Calculated properties

[r2SCAN meta-GGA] Rb2TlZn2F7 in I4/mmm: formation energy = -2.6 eV/atom
[r2SCAN meta-GGA] MoK₃O₄F in Pnma, #62: formation energy = -2.4 eV/atom
[r2SCAN meta-GGA] PuAg₂CaS₄ in I-4m2, #119: formation energy = -1.3 eV/atom
[r2SCAN meta-GGA] OsAlSrO₆ in P312, #149: formation energy = -2.2 eV/atom
[r2SCAN+rVV10] C₈H₂₀Cl₂CoN₄O₄ in P-1, #2: formation energy = -0.3 eV/atom
[r2SCAN meta-GGA] Fe₉ZrSc₂ in R-3m, #166: formation energy = -0.1 eV/atom
[r2SCAN+rVV10] InZn₂RbBr₆ in C2/c, #15: formation energy = -1.1 eV/atom
[r2SCAN meta-GGA] Sn₂InMg₃ in Cmmm, #65: formation energy = -0.1 eV/atom
[r2SCAN+rVV10] SnY₄Te₂Se in P2/m, #10: formation energy = -1.6 eV/atom
[r2SCAN meta-GGA] IrRhZr₂As₂ in Pm, #6: formation energy = -1.1 eV/atom
[r2SCAN meta-GGA] Ni₁₅Mg₂La₂ in R-3m, #166: formation energy = -0.1 eV/atom
[r2SCAN meta-GGA] Co5Si in Pmmn: formation energy = -0.1 eV/atom
[r2SCAN meta-GGA] CaSr₄ in R-3m, #166: formation energy = 0.0 eV/atom
[r2SCAN meta-GGA] ZnPtZr in Cmcm, #63: formation energy = -0.9 eV/atom
[r2SCAN meta-GGA] FeMg₂Ge₂ in C2/m, #12: formation energy = -0.1 eV/atom
[r2SCAN+U] WRb₂ClF₆ in P1, #1: formation energy = -2.8 eV/atom